First-principles data

Task: estimate the HSE06 on r²SCAN geometries result for an In atom (bonded to 5 O at 2.05 to 2.27 Å) in amorphous InGaZnO4 of low density (4.75 g/cm³) (defect-free, quenched sample 3) (remark: such values missed their lab check, which had only other elements; a learned potential made the glass).
Answer: quadrupole coupling C_Q of ¹¹⁵In -187 MHz